Computed values

Within ωB97X-D3(BJ), the gas-phase ligand-exchange reaction SnCl$_4$ + BBr$_3$ → SnBrCl$_3$ + BBr$_2$Cl is found to have a Sn-Cl distance (reacting bond in the first reactant) of 2.28 Å, a Sn-Cl Mayer bond order (reacting bond in the first reactant) of 1.04, a Hirshfeld charge on the Sn in the first reactant of 0.56 e, a B-Br distance (reacting bond in the second reactant) of 1.89 Å, a B-Br Mayer bond order (reacting bond in the second reactant) of 1.38 and a Hirshfeld charge on the B in the second reactant of 0.09 e.